* a shorted capacitor of polar (Pca21) Hf0.5Zr0.5O2 (111) between Ru(0001) electrodes, 6 cation planes thick, ordered alloy, hcp Ru strained to fit the film, abrupt single-domain model, polarization counted from cubic fluorite, with 1/2 O removed for each outermost cation at its top interface, polarized away from the top interface, at the interface that the polarization points away from: r2SCAN+rVV10 (remark: not checked against measurements) surface density of contacts between the film's Hf and the electrode's Ru 17.7 per nm², minimum d(Hf–Ru) across the interface (film Hf, electrode Ru) 2.80 Å, interatomic distance averaged over Hf(film)···Ru(electrode) contacts 3.27 Å